DFT results

| crystal | symmetry | functional | enthalpy of mixing ΔH_mix from the F-43m end members ZnTe and ZnS [meV atom⁻¹] |
|---|---|---|---|
| ordered ZnTe0.5S0.5 | P-4m2, No. 115 | DFT (PBE) | 61.76 |
| Zn4TeS3 | P-43m | MACE-MPA-0+D3(BJ) (machine-learned potential) | 63.42 |